{"compound": "CaCdOS", "space_group": "P63mc", "method": "r2SCAN meta-GGA", "CBM effective mass [mₑ]": 0.29}